DFT results

adsorbate-free Cu (111) facet, surface Cu atom (bonded to 9 Cu, and to Br of the adsorbate; level with the adsorbate-free surface's top heavy atom; one of 4 alike) beside intact adsorbed ZrBr4, at a coverage of 1.14/nm² / PBEsol ΔSCF on r2SCAN+rVV10 geometries (remark: its lab check passed, but had no case like this) / binding energy Eb of the copper 2p3/2 level with respect to the Fermi energy after calibration to one experimental line: 932.62 eV / binding energy offset of the copper 2p3/2 photoemission peak from the substrate's own peak: -0.19 eV